DFT results

BaAgO2 [Cmmm] by r2SCAN -> θ<sub>D</sub> from elastic constants 351.1 K
SnCdPb<sub>3</sub>Te<sub>5</sub> [Cm] by PBEsol (remark: doubtful: it relaxed to a cell whose proportions differ from the given one's by over 8%) -> θ<sub>D</sub> from elastic constants 170.4 K
Mg2Zn3O5 [C2] by r2SCAN -> θ<sub>D</sub> from elastic constants 459.3 K
FeSbTe [Pnma] by PET-OMat-S (machine-learned potential) (remark: not the ground state) -> θ<sub>D</sub> from elastic constants 117.3 K
Al<sub>2</sub>SbP [P-4m2] by PBEsol -> θ<sub>D</sub> from elastic constants 364.1 K
Al<sub>5</sub>GaP<sub>3</sub>Sb<sub>3</sub> [Pmm2] by PBEsol -> θ<sub>D</sub> from elastic constants 354.3 K
Y₂SeSTe [No. 44] by PBEsol -> θ<sub>D</sub> from elastic constants 239.1 K
PbSnBe<sub>2</sub>PAs<sub>3</sub> [P1] by MACE-MPA-0 (machine-learned potential) -> θ<sub>D</sub> from elastic constants 280.5 K
YCaS<sub>2</sub> [C2/m] by r2SCAN -> θ<sub>D</sub> from elastic constants 446.8 K
Rh<sub>6</sub>Mn<sub>6</sub>ScLaP<sub>8</sub> [P-6m2] by PET-OMat-S (machine-learned potential) -> θ<sub>D</sub> from elastic constants 452.1 K
Hg<sub>8</sub>N<sub>4</sub>ICl<sub>3</sub> [P-3m1] by PET-OMat-S (machine-learned potential) -> θ<sub>D</sub> from elastic constants 150.8 K
Ga<sub>2</sub>CuSc [Cmcm] by PBEsol -> θ<sub>D</sub> from elastic constants 400.5 K